r2SCAN run on ordered Sc0.5In0.5N (R3m), -1% biaxial strain in the (0001) plane finished: lowest zone-center optical phonon frequency (negative if imaginary) = 104.3 cm⁻¹, mean κ_lat (T = 300 K) = 67.55 W/(m K), in-plane (⊥ c) lattice thermal conductivity at 300 K = 80.33 W/(m K), c-axis lattice thermal conductivity at 300 K = 41.99 W/(m K), orientation-averaged phonon thermal conductivity at 300 K for isotopically pure material = 67.91 W/(m K)
SevenNet-l3i5 (machine-learned potential) run on Ru5GeSi4 (P4/mmm) finished: mean atomic volume = 13.0 Å³ per atom
BLYP run on BiCa2O6Sb (C2/m) (remark: doubtful: it includes the strain energy of another functional's geometry) finished: formation energy per atom = -2.09 eV atom⁻¹
MACE-MPA-0 (machine-learned potential) run on GeNi2PdSi2 (P4mm) (remark: without LO-TO splitting) finished: maximum zone-center phonon frequency (no LO-TO splitting) = 311 cm⁻¹
PBEsol run on N2NaTa (R-3m), at 7.5 GPa finished: lowest zone-center optical phonon frequency (negative if imaginary) = 111.1 cm⁻¹
PET-OMAD-S (machine-learned potential) run on half-Heusler HfPtGe (F-43m), +3.6% uniaxial strain along [001], other dimensions held finished: lowest zone-center optical phonon frequency (negative if imaginary) = 153.0 cm⁻¹
SevenNet-l3i5 (machine-learned potential) run on BaSrI3Cl (R3m) finished: formation energy per atom = -1.99 eV atom⁻¹
HSE06 run on Al3BW8 (P422) finished: formation energy per atom = 0.14 eV atom⁻¹
optB88-vdW run on SrZnCdF6 (P312) finished: effective mass of electrons = 0.56 m₀
HSE06 run on Cs4AuHCl2 (P2/m), +1.5% uniaxial strain along [010] finished: longest Au bond length in the first coordination shell = 3.602 angstrom, ⟨ε⊥⟩ = -0.466 %
HSE06+BSE run on Al2CsRbS4 (C2), -3% uniaxial strain along [010] finished: refractive index n at 589 nm with electron-hole interaction = 2.065
PBEsol run on Cl4Cs2KRb (P2/m) finished: formation energy per atom = -2.00 eV atom⁻¹
r2SCAN run on CsLiI2 (P4/nmm) finished: mean atomic volume = 42.1 Å³ per atom
PBEsol run on H4La4S2SeTe (C2/m), -1.5% biaxial strain in the (010) plane finished: E(ε) − E(0) = 4.321 meV/atom, mean biaxial stress (tension positive) = -2.503 GPa
r2SCAN run on Br6KNaPb2 (R3), +2.4% uniaxial strain along [1-100], other dimensions held finished: ⟨dNN⟩ = 3.057 angstrom, smallest first-neighbour distance of lead = 3.024 angstrom, longest Pb bond length in the first coordination shell = 3.091 angstrom
HSE06+BSE run on Cl2SSr2 (R-3m) finished: binding energy Eb of the lowest-energy direct exciton = 0.976 eV, optical gap (lowest bright exciton) = 4.271 eV, refractive index n at 589 nm with electron-hole interaction = 2.012
PET-OMat-S+D3(BJ) (machine-learned potential) run on Na2PdS2 (Immm) finished: Hill-averaged shear modulus GH = 17.70 GPa, modulus of elasticity (Hill average) = 47.19 GPa, Poisson's ratio (Voigt–Reuss–Hill average) = 0.333, longitudinal wave speed cL in a polycrystal = 4.320 km s⁻¹, polycrystalline shear wave velocity = 2.162 km s⁻¹, elastic Debye temperature θD = 270.6 K
HSE06 run on FeInRh2 (R-3m) (remark: not the ground state) finished: mean atomic volume = 14.9 Å³ per atom
PBEsol run on InAlWO6 (P-31c), +3% biaxial strain in the (0001) plane, other dimensions held finished: lowest zone-center optical phonon frequency (negative if imaginary) = 87.92 cm⁻¹, relative permittivity εr (electronic contribution, averaged over directions) = 5.263, directionally averaged long-wavelength refractive index = 2.294, birefringence Δn (ne − no) = -0.144
PBEsol+D3(BJ) run on HInS2 (R3m) finished: lowest zone-center optical phonon frequency (negative if imaginary) = 181.2 cm⁻¹
r2SCAN+D3(BJ) run on BaCFO3Rb (P-6m2) finished: effective mass of electrons = 0.58 m₀
r2SCAN run on AuInSb (P3m1) finished: electronic density of states near the Fermi level (within about 0.2 eV) = 0.467 states/eV per atom, Fermi velocity averaged over the Fermi surface = 10.72 10⁵ m/s, unscreened plasma energy averaged over polarisation directions = 8.041 eV, ħω_p,ab = 8.018 eV, Drude plasma energy ħω_p along the c axis = 8.088 eV, direction-averaged ρλ = 8.937 10⁻¹⁶ Ω m²
HSE06+D3(BJ) run on selenium disulfide (SeS2) (C2), +1.5% uniaxial strain along [010], other dimensions held finished: calculated minimum direct band gap = 2.828 eV
PBEsol run on Hf2SSnTe5 (Cm) finished: electronic density of states near the Fermi level (within about 0.4 eV) = 0.545 states/eV per atom